First-principles data

When the germanium self-interstitial in Ge (germanium) (total spin moment of 0 μB in the +2 charge state and 1 μB in the +1 charge state) is calculated with r²SCAN (remark: one charge is never the lowest (negative U); one vibration describes it poorly; one charge would lose its carrier to a band; the carrier changes its orbital on the way; from an extrapolated curve; such barriers missed their lab check, and real ones can be far lower), the classical capture barrier from the configuration-coordinate curves (electron capture at charge +2) is 0.26 eV.
We ran DD-r2SCAN on an interstitial boron atom in monoclinic hafnia (M<sub>tot</sub> = 0 μ_B at q = +3, M<sub>tot</sub> = 1 μ_B at q = +2, metastable state at q = +3) (remark: one charge is never the lowest (negative U); the host also self-traps holes; such barriers missed their lab check, and real ones can be far lower) and found that its classical capture barrier from the configuration-coordinate curves (hole capture at charge +2) is 0.97 eV.
We ran r²SCAN on Au on Si's site in beta-Si3N4 in P63/m (net spin 0 μB at charge -1 and 1 μB at charge -2, in a metastable form at charge -2) (remark: the spin is unsure; such barriers missed their lab check, and real ones can be far lower) and found that its classical capture barrier from the configuration-coordinate curves (hole capture at charge -2) is 1.06 eV and its Marcus capture barrier (hole capture at charge -2) is 0.90 eV.
We ran HSE06 on the silicon self-interstitial in 4H-silicon carbide (total spin moment of 1 μB in the +1 charge state and 0 μB in the 0 charge state) (remark: a lower state was found; one charge is never the lowest (negative U); such barriers missed their lab check, and real ones can be far lower) and found that its classical capture barrier from the configuration-coordinate curves (electron capture at charge +1) is 0.68 eV, its Marcus capture barrier (electron capture at charge +1) is 0.50 eV and its Marcus capture barrier (hole capture at charge 0) is 1.24 eV.
When iridium at the gallium position in GaN (gallium nitride) (total spin moment of 2 μB in the 0 charge state and 3 μB in the -1 charge state) is calculated with DD-r2SCAN (remark: from an extrapolated curve; such barriers missed their lab check, and real ones can be far lower), the classical capture barrier from the configuration-coordinate curves (hole capture at charge -1) is 1.65 eV.
We ran DD-r2SCAN on a magnesium substitutional in Si (silicon) (total spin moment of 3 μB in the +1 charge state and 2 μB in the 0 charge state) (remark: the spin is unsure; from an extrapolated curve; such barriers missed their lab check, and real ones can be far lower) and found that its classical capture barrier from the configuration-coordinate curves (electron capture at charge +1) is 1.18 eV and its classical capture barrier from the configuration-coordinate curves (hole capture at charge 0) is 0.01 eV.
We ran DD-r2SCAN on a complex of an oxygen monovacancy and tin at the silicon position in quartz (silica) in No. 154 (total spin moment of 1 μB in the -1 charge state and 0 μB in the -2 charge state) (remark: the same atoms are lower as another defect; such barriers missed their lab check, and real ones can be far lower) and found that its classical capture barrier from the configuration-coordinate curves (electron capture at charge -1) is 0.00 eV and its Marcus capture barrier (electron capture at charge -1) is 0.00 eV.
When a complex of an oxygen monovacancy and aluminum at the gallium position in InGaZnO<sub>4</sub> (IGZO) in No. 10 (cation-ordered structure, O site coordinated by 1 Ga + 3 In, average distance 2.15 Å, total magnetic moment 1 μB for q = +1 and 0 μB for q = 0, metastable configuration for q = 0) is calculated with DD-r2SCAN (remark: one charge is never the lowest (negative U); the pair isn't bound at some charges; such barriers missed their lab check, and real ones can be far lower), the classical capture barrier from the configuration-coordinate curves (electron capture at charge +1) is 0.02 eV, the Marcus capture barrier (electron capture at charge +1) is 0.03 eV, the classical capture barrier from the configuration-coordinate curves (hole capture at charge 0) is 1.54 eV and the Marcus capture barrier (hole capture at charge 0) is 1.84 eV.